Computed values

AlBNAs (space group R3m), -0.75% biaxial strain in the (0001) plane
functional: GGA-PBE
calculated band gap: 0.28 eV